Computed values

hexagonal gold molybdenum telluride Au4MoTe4 (P6_3/mmc); r²SCAN+rVV10; formation energy from the elements: 0.05 eV/atom